Calculated properties

1. low quartz (SiO2), interstitial F (F_{i}), charge 0, spin 1/2, about C1 symmetry, nucleus: O with 2 Si at 1.68 to 2.04 Å, with the most spin: r²SCAN on HSE06 geometries (remark: in a test radical the isotropic part was over 25% off the all-electron value) a_iso(¹⁷O) -97.1 MHz, anisotropic part b of the ¹⁷O hyperfine interaction (A∥ = a_iso + 2b) -119 MHz
2. corundum (Al2O3), H-Cl pair (H_{i}–Cl_{O}), charge +1, spin 1/2, about C1 symmetry, nucleus: O with 4 Al at 1.86 to 2.00 Å and 1 H at 2.04 Å, 2.04 Å from the atom with the most spin, mean of 2 alike: HSE06 hybrid DFT (remark: this charge is never the stable one) a_iso(¹⁷O) -41.3 MHz, anisotropic part b of the ¹⁷O hyperfine interaction (A∥ = a_iso + 2b) -10.2 MHz, ¹⁷O quadrupole coupling constant 2.19 MHz, EFG asymmetry parameter η 0.52, ∫(ρ↑ − ρ↓) dV over the atom's Voronoi cell 0.056 electrons, l = 0 projected spin population in the atom's PAW sphere 0.005 electrons
3. monoclinic HfO2 [P21/c, no. 14], Si at the Hf position (Si_{Hf}), charge -1, spin 1/2, about C1 symmetry, nucleus: O with 1 Si at 1.67 Å and 2 Hf at 2.11 to 2.19 Å, 1.67 Å from the atom with the most spin: HSE06 hybrid DFT a_iso(¹⁷O) -63.6 MHz, anisotropic part b of the ¹⁷O hyperfine interaction (A∥ = a_iso + 2b) -8.64 MHz, ¹⁷O quadrupole coupling constant -3.36 MHz, EFG asymmetry parameter η 0.57, ∫(ρ↑ − ρ↓) dV over the atom's Voronoi cell 0.053 electrons, l = 0 projected spin population in the atom's PAW sphere 0.007 electrons